First-principles data

beta-Si3N4 (0001) (clean surface), surface N atom (bonded to 2 Si, and to Si of the adsorbate; 0.3 Å below the adsorbate-free surface's top heavy atom) beside reacted Si2Cl6 (split into Cl4Si2 (on N and Si) and 2 × Cl (on Si)), coverage 0.67 per nm² by r2SCAN+rVV10 (remark: the surface is metastable, as it has a lower form; other products may be lower) → shortest bond length N-Si 1.72 Å, longest bond length N-Si 1.75 Å, bond length N-Si (to the adsorbate) 1.81 Å